First-principles data

dibarium ferrite (space group P4/mmm); r2SCAN+U; phonon mean free path at 50% cumulative lattice thermal conductivity at 300 K (BTE, r2SCAN+U) 20.3 nm; 4-phonon to total scattering rate ratio τ_4ph⁻¹/τ_tot⁻¹ for heat-carrying modes (phonon BTE, r2SCAN+U, 300 K) 6.6 %
calcite-type aluminum orthoborate; r2SCAN+rVV10; r2SCAN Boltzmann-transport lattice thermal conductivity κ_l along the best-conducting direction at 300 K 48.37 W/(m K); gain in phonon thermal conductivity at 300 K on removing isotope scattering (r2SCAN with a dispersion correction) 1.49 %
Hf₄N₅Nb (space group I4/m); r2SCAN; magnetic moment 0.00 Bohr magnetons per atom
GeTe (space group Pnma), temperature: 900, bands: hse06; Boltzmann transport at a constant relaxation time (r2SCAN's bands fitted to HSE06's, with spin-orbit coupling); Seebeck coefficient S at 900 K and zero doping -105 μV K⁻¹
C₄HfTa₃ (space group Cmmm); r2SCAN; magnetic moment 0.00 Bohr magnetons per atom
GeTi₂ (space group I4/mcm); r2SCAN; electrical resistivity of a square nanowire 8 nm wide at 300 K (r2SCAN) 23.8 micro-ohm cm
Al₇N₈Y (space group Cm); HSE06; calculated energy band gap 4.54 eV
BO₃PSr₃ (space group P6₃/mmc); r2SCAN; r2SCAN high-frequency relative permittivity 4.39
CrB-type ZrAl (space group Cmcm); r2SCAN; magnetic moment 0.00 Bohr magnetons per atom
zinc gallate spinel; PBEsol; mean atomic volume 10.4 Å³ per atom
BaGe₂Pd (space group Cmcm); r2SCAN, for the best-conducting or the mean polarisation (remark: above a zero of ε1 at 2.33 eV that is too damped to count); E_pl of the lowest plasmon mode (best-conducting or average polarization) 11.95 eV
AgAlSTe (space group I2₁2₁2₁); HSE06; calculated energy band gap 2.00 eV